Calculated properties

Task: estimate the DFT (r2SCAN) result for MgIn3Sn2 [Cmmm].
Answer: optical reflectivity R at 450 nm 87 %, optical reflectivity R at 550 nm 86 %, optical reflectivity R at 633 nm 87 % and optical reflectivity R at 650 nm 87 %

Task: estimate the DFT (r2SCAN) result for monoclinic AlAg$_{2}$Ca$_{2}$ [No. 12].
Answer: optical reflectivity R at 450 nm 67 %, optical reflectivity R at 550 nm 68 %, optical reflectivity R at 633 nm 70 % and optical reflectivity R at 650 nm 70 %

Task: estimate the DFT (r2SCAN) result for hexagonal Ti$_{4}$AsN$_{3}$ [No. 194].
Answer: optical reflectivity R at 450 nm 54 %, optical reflectivity R at 550 nm 66 %, optical reflectivity R at 633 nm 69 % and optical reflectivity R at 650 nm 70 %

Q: What does DFT (r2SCAN) give for rhombohedral RhV$_{2}$C [No. 166]?
A: The optical reflectivity R at 450 nm is 60 %, the optical reflectivity R at 550 nm is 61 %, the optical reflectivity R at 633 nm is 64 % and the optical reflectivity R at 650 nm is 65 %.

Q: What does DFT (r2SCAN) give for orthorhombic AlZn$_{2}$Sr [No. 63]?
A: The optical reflectivity R at 450 nm is 59 %, the optical reflectivity R at 550 nm is 53 %, the optical reflectivity R at 633 nm is 53 % and the optical reflectivity R at 650 nm is 54 %.

Q: What does DFT (r2SCAN) give for tetragonal AlRu$_{10}$Nb$_{5}$B$_{4}$ [No. 83]?
A: The optical reflectivity R at 450 nm is 56 %, the optical reflectivity R at 550 nm is 56 %, the optical reflectivity R at 633 nm is 56 % and the optical reflectivity R at 650 nm is 56 %.

Q: What does DFT (r2SCAN) give for cubic InAgMgCa [No. 216]?
A: The optical reflectivity R at 450 nm is 56 %, the optical reflectivity R at 550 nm is 71 %, the optical reflectivity R at 633 nm is 70 % and the optical reflectivity R at 650 nm is 69 %.

Task: estimate the DFT (r2SCAN) result for rhombohedral Rh$_{4}$MgSc$_{2}$Y [No. 166].
Answer: optical reflectivity R at 450 nm 35 %, optical reflectivity R at 550 nm 47 %, optical reflectivity R at 633 nm 58 % and optical reflectivity R at 650 nm 60 %